Computed values

With transition-state theory on r2SCAN+rVV10, we obtain for the reaction HfCp(NMe2)3 → C11H22HfN3* + H* (by C-H scission; HfCp(NMe2)3 = (cyclopentadienyl)tris(dimethylamido)hafnium) at a full inhibitor layer of isopropanol (bound by iPrOH → C3H7O* + ½ H2; 3.8 per nm²), less one molecule per cell, on bare Ru(0001) slab (surface cell area 1.57 nm², p = 10 Pa) (remark: not checked against measurements; an unconfirmed saddle; assumes that the H is carried off; the inhibitors move aside, over an unknown barrier; with estimated vibrations) a log10 of the net rate per site in s⁻¹, ignoring competing reactions (150 °C) of 4.1, a log10 of the net rate per site in s⁻¹, ignoring competing reactions (250 °C) of 2.6 and a log10 of the net rate per site in s⁻¹, ignoring competing reactions (350 °C) of 1.1.

With transition-state theory on ωB97M-V//r2SCAN+rVV10, we obtain for the reaction O-H* + Hf(MeCp)2Me2 → O-Hf(MeCp)2Me* + CH4 (Hf(MeCp)2Me2 = dimethylbis(methylcyclopentadienyl)hafnium) at a full inhibitor layer of (dimethylamino)trimethylsilane (bound by SiMe3(NMe2) + H* → SiC3H9* + C2H7N; 2.8 per nm²), less one molecule per cell, on non-crystalline SiO2 with 4.1 surface OH groups per square nanometer (surface cell area 1.45 nm², p = 10 Pa) (remark: not checked against measurements; one patch of a glass that a learned potential made; the slab has a lower form; with estimated vibrations) a log10 of the net rate per site in s⁻¹, ignoring competing reactions (150 °C) of -6.0, a log10 of the net rate per site in s⁻¹, ignoring competing reactions (250 °C) of -5.3 and a log10 of the net rate per site in s⁻¹, ignoring competing reactions (350 °C) of -4.8.

Calculations on the reaction [S]* + AlMe3 → Me* + [S]AlMe2* (AlMe3 = trimethylaluminium) at a full inhibitor layer of butanethiol (bound by BuSH → C4H9* + S* + ½ H2; 2.7 per nm²) on bare W(110) slab (surface cell area 1.48 nm², p = 10 Pa) with transition-state theory on optB88-vdW//r2SCAN+rVV10 (remark: not checked against measurements; the product can fall back, so it assumes a further step that takes 1 s; with estimated vibrations) yield a log10 of the net rate per site in s⁻¹, ignoring competing reactions (150 °C) of -15.1, a log10 of the net rate per site in s⁻¹, ignoring competing reactions (250 °C) of -15.1 and a log10 of the net rate per site in s⁻¹, ignoring competing reactions (350 °C) of -15.1.

Calculations on the reaction Hf(NO3)4 → Hf(NO3)3* + NO3* on hydroxylated m-ZrO2(-111) with 4.5 bridging OH/nm² (surface cell area 1.33 nm², p = 10 Pa) with transition-state theory on optB88-vdW//r2SCAN+rVV10 (remark: r2SCAN+rVV10 missed its lab check on sticking probabilities; a higher saddle may lie on the way; includes a rearrangement of the surface; the adsorbed molecule has a nearly broken bond; the product can fall back, so it assumes a further step that takes 1 s) yield a log10 of the net rate per site in s⁻¹, ignoring competing reactions (150 °C) of -2.5, a log10 of the net rate per site in s⁻¹, ignoring competing reactions (250 °C) of -1.9, a log10 of the net rate per site in s⁻¹, ignoring competing reactions (350 °C) of -1.5 and a log10 of the net rate per site in s⁻¹, ignoring competing reactions (450 °C) of -1.2.

Calculations on the reaction N-H* + HfCp2Me2 → N-Hf(C5H5)Me2* + CpH (HfCp2Me2 = bis(cyclopentadienyl)dimethylhafnium) on a-Si3N4 surface bearing 4.3 NH2 groups and 4.3 NH groups per nm² (surface cell area 1.16 nm², p = 10 Pa) with transition-state theory on ωB97M-V//r2SCAN+rVV10 (remark: r2SCAN+rVV10 missed its lab check on sticking probabilities; an approximate top, which may be no true saddle; its edge-sharing tetrahedra may be unusually reactive; one patch of a glass that a learned potential made; the slab has a lower form; with estimated vibrations) yield a log10 of the net rate per site in s⁻¹, ignoring competing reactions (150 °C) of -16.2, a log10 of the net rate per site in s⁻¹, ignoring competing reactions (250 °C) of -13.5, a log10 of the net rate per site in s⁻¹, ignoring competing reactions (350 °C) of -11.6 and a log10 of the net rate per site in s⁻¹, ignoring competing reactions (450 °C) of -10.3.

Calculations on the reaction Si-H* + SiH2Cl2 → Si-Cl* + SiH3Cl on Si0.5Ge0.5(100)-(2×1), with one H on each dimer atom (1.22 nm² cell, gas at 10 Pa) with transition-state theory on r2SCAN+rVV10 (remark: this method missed its lab check on sticking probabilities; one random arrangement of the alloy; with estimated vibrations) yield a log10 of the net rate per site in s⁻¹, ignoring competing reactions (150 °C) of -14.1, a log10 of the net rate per site in s⁻¹, ignoring competing reactions (250 °C) of -11.3, a log10 of the net rate per site in s⁻¹, ignoring competing reactions (350 °C) of -9.4 and a log10 of the net rate per site in s⁻¹, ignoring competing reactions (450 °C) of -8.0.

Calculations on the reaction W(CO)6 → W(CO)5* + CO at a full inhibitor layer of (dimethylamino)trimethylsilane (bound by SiMe3(NMe2) + H* → SiC3H9* + C2H7N; 2.7 per nm²) on non-crystalline Al2O3 with 7.2 surface OH groups per square nanometer (surface cell area 1.11 nm², p = 10 Pa) with transition-state theory on rev-vdW-DF2//r2SCAN+rVV10 (remark: not checked against measurements; one patch of a glass that a learned potential made; the slab has a lower form; with estimated vibrations) yield a log10 of the net rate per site in s⁻¹, ignoring competing reactions (150 °C) of -32.7, a log10 of the net rate per site in s⁻¹, ignoring competing reactions (250 °C) of -26.6 and a log10 of the net rate per site in s⁻¹, ignoring competing reactions (350 °C) of -22.4.

With transition-state theory on rev-vdW-DF2//r2SCAN+rVV10, we obtain for the reaction [C6H6N]* + Ru(tmm)(CO)3 → [C6H6N]Ru(tmm)(CO)2* + CO (Ru(tmm)(CO)3 = tricarbonyl(trimethylenemethane)ruthenium) at a full inhibitor layer of aniline (bound by aniline + OH* → C6H6N* + H2O; 4.2 per nm²) on non-crystalline HfO2 with 6.7 surface OH groups per square nanometer (surface cell area 1.19 nm², p = 10 Pa) (remark: not checked against measurements; from a constrained structure, not a true saddle; one patch of a glass that a learned potential made; the final products' energy is unknown; with estimated vibrations) a log10 of the net rate per site in s⁻¹, ignoring competing reactions (150 °C) of -48.3, a log10 of the net rate per site in s⁻¹, ignoring competing reactions (250 °C) of -39.1 and a log10 of the net rate per site in s⁻¹, ignoring competing reactions (350 °C) of -32.9.